1. LaScO3(100)/MgAl2O4(110): r2SCAN+rVV10 work of separation 2.83 J m-2, shortest nearest-neighbour distance across the interface 1.80 Å, interface dipole barrier -0.632 eV
2. Pm-3m Ti3InN(111) on Pnma Pt2Ge3(100): r2SCAN+rVV10 work of separation 3.48 J m-2, shortest nearest-neighbour distance across the interface 2.58 Å, work function of Ti3InN minus that of Pt2Ge3 -0.124 eV
3. RbN3(100)/hexagonal MoTe2(0001): r2SCAN+rVV10 work of separation 0.265 J m-2, shortest nearest-neighbour distance across the interface 3.43 Å, interface dipole barrier -0.124 eV
4. I4/mmm In(101) on Cmcm TaB(001), fit 3: r2SCAN+rVV10 work of separation 2.53 J m-2, shortest nearest-neighbour distance across the interface 2.40 Å, work function of In minus that of TaB 0.321 eV
5. HfS2(0001)/RuSb2(110): r2SCAN+rVV10 work of separation 0.341 J m-2, shortest nearest-neighbour distance across the interface 3.01 Å, interface dipole barrier 0.951 eV
6. cubic SrZrO3(110)/MgF2(110), fit 3: r2SCAN+rVV10 work of separation 1.56 J m-2, shortest nearest-neighbour distance across the interface 1.96 Å, interface dipole barrier -1.23 eV
7. ThN(100)/BaCu2S2(100): r2SCAN+rVV10 (remark: this method failed a lab check: work of separation) work of separation 2.21 J m-2
8. Sb(0001)/ZrN(100): r2SCAN+rVV10 work of separation 0.967 J m-2, shortest nearest-neighbour distance across the interface 3.02 Å, work function of Sb minus that of ZrN 2.00 eV
9. TiO(20-1)/TiC(100): r2SCAN+rVV10 work of separation 4.30 J m-2, shortest nearest-neighbour distance across the interface 2.04 Å, work function of TiO minus that of TiC -1.93 eV
10. CoAl(110)/ZrO2(210) (polar orthorhombic hafnia type): r2SCAN+rVV10 (remark: this method failed a lab check: a work of adhesion's change between two substrates) work of separation 1.35 J m-2, work of adhesion (limited to the metal's work of cohesion) 1.35 J m-2, wetting angle 120 °
11. P4/nmm NdSF(001) on P63/mmc WSe2(0001): r2SCAN+rVV10 work of separation 0.301 J m-2, shortest nearest-neighbour distance across the interface 3.58 Å, interface dipole barrier 0.0675 eV
12. Ta5N6(0001)/Sb2Te3(0001): r2SCAN+rVV10 (remark: this method failed a lab check: work of separation) work of separation 1.59 J m-2
13. Gd3BiO3(100)/GaAs(100), fit 2: r2SCAN+rVV10 work of separation 1.07 J m-2, shortest nearest-neighbour distance across the interface 1.90 Å, interface dipole barrier -1.14 eV
14. BiTaO4(010)/cubic ZnS(110): r2SCAN+rVV10 work of separation 0.523 J m-2, shortest nearest-neighbour distance across the interface 1.95 Å, interface dipole barrier -2.56 eV
15. InSb(110)/La2TiO5(001): r2SCAN+rVV10 work of separation 0.666 J m-2, shortest nearest-neighbour distance across the interface 2.03 Å, interface dipole barrier 1.36 eV
16. P4/nmm SrTiN2(001) on P63/mmc Al5C3N(0001): r2SCAN+rVV10 work of separation 1.15 J m-2, shortest nearest-neighbour distance across the interface 2.01 Å, interface dipole barrier -1.96 eV